Task: estimate the HSEsol result for NbCo$_3$Al$_2$ intermetallic (P4/mmm).
Answer: volume 11.7 Å³/atom

Q: What does vdW-DF3-opt2 give for RbCsI2O6 (Pm)?
A: The hole mass (harmonic mean over directions) is 0.680 m_e.

Q: What does PBEsol+D4 give for H$_3$SBr (R3m) (+3% axial strain in the [1$\bar{1}$00] direction)?
A: The lowest optical phonon at the zone centre (negative if imaginary) is 107.8 cm⁻¹.

Task: estimate the vdW-DF-cx result for Pb4CoCuAg2N2 (I4/mmm).
Answer: density of states within about 0.2 eV of the Fermi level 0.459 states/eV per atom

Q: What does mBEEF give for Co$_3$PtGeSi$_3$ (R3)?
A: The density of states within about 0.2 eV of the Fermi level is 0.442 states/eV per atom.

Task: estimate the HSE06 result for SrZrO3 (Pnma) (+2.25% shear strain between [010] and [100]).
Answer: theoretical band gap 5.29 eV

Q: What does r²SCAN give for Zr4SnGe (Imma)?
A: The formation energy is -0.61 eV/atom.

Task: estimate the LDA result for Ba$_2$Cd$_2$Au$_4$ZnCu (C222) (in the Ba$_2$Cd$_2$Au$_4$ZnAg lattice) (remark: doubtful).
Answer: density of states within about 0.2 eV of the Fermi level 0.379 states/eV per atom